Simulation summary

compound	symmetry	method	remark	result
InNbS2	P-6m2	r²SCAN	-	formation enthalpy -1.04 eV/atom
Si: the Si(001) surface with 2 F and 2 O added, structure 11ba90	-	our DFT code (PBEsol)	-	ΔE vs. initial structure -0.12 eV
H–Si–NH–Si–OCH3 dimers at −1% strain	-	VASP (PBE, half hole)	-	ΔBE(O 1s) 0.15 eV; Si 2p binding energy shift of the left atom 0.86 eV
cubic Ga6HfDy	Fm-3m	r²SCAN	4f moments left out	magnetic moment 0.00 Bohr magnetons per atom